DFT results

compound  space group  method  result
Sr2ScTaO6  C2/m  PBE  lowest Γ-point phonon frequency excluding acoustic modes (imaginary reported as negative) 61.22 cm^-1; mean clamped-ion dielectric constant 4.680; directionally averaged long-wavelength refractive index 2.163
SrCoMn3O8  R-3m  PBE+U  volume 13.9 Å³/atom
Mg2SiO4  P-3m1  PBEsol  me* 0.40 m0
Fe7Cr5Y  Imm2, No. 44  PET-OMat-S (machine-learned potential)  volume 12.4 Å³/atom